Computed values

Formula & Space group & Case & Functional & Result \\
\hline
ordered Mg$_{0.5}$Zn$_{0.5}$O & Cm & under biaxial strain of -0.8% in the (001) plane & DFT-r2SCAN & volume per atom 12 Å^3/atom \\
Fe7Ni & Pmmm & -2.25% biaxial strain in the (001) plane, other dimensions held & DFT-r2SCAN & DOS near E$_F$ (about ±0.2 eV) 0.508 states/eV per atom; spin polarization ratio near the Fermi energy -48.07 %; maximum spin magnetic moment on a single atom 2.967 μ_B; strain energy E$_s$ 16.40 meV/atom; direction-averaged in-plane stress σ$_{ip}$ (positive for tension) -10.95 GPa \\
CsScS$_2$ & P6$_3$/mmc & - & DFT-HSE06 & theoretical min. direct gap 3.601 eV \\
In5Te6 & C2/m & -4.5% biaxial strain in the (010) plane, other dimensions held & v2-sregTM & DOS near E$_F$ (about ±0.4 eV) 0.274 states/eV per atom \\